Computed values

When WC-type zirconium monosulfide is calculated with PBEsol, the wavenumber of the lowest-lying optical phonon at the Brillouin zone centre (negative if imaginary) is 317.4 cm^-1.

We ran PBEsol on Zr3Pb (space group #194) and found that its wavenumber of the lowest-lying optical phonon at the Brillouin zone centre (negative if imaginary) is 42.07 cm^-1.

We ran PET-MAD-S 1.6 (machine-learned potential) on V2In2N (space group #166) and found that its wavenumber of the lowest-lying optical phonon at the Brillouin zone centre (negative if imaginary) is 59.97 cm^-1.

We ran PBEsol on PdNi2Ge4 (space group #166) (+4.5% (0001) biaxial strain) and found that its wavenumber of the lowest-lying optical phonon at the Brillouin zone centre (negative if imaginary) is 53.45 cm^-1.